low-density amorphous InGaZnO<sub>4</sub> (5.53 g/cm³), Ga atom (bonded to 4 O at 1.82 to 1.90 Å) (the lower in coupling of 2 such), non-defective cell, melt-quench realization 7 | r2SCAN (remark: such values missed their lab check; a learned potential made the glass) | ⁷¹Ga quadrupolar coupling constant C_Q -18.4 MHz | η<sub>Q</sub> 0.85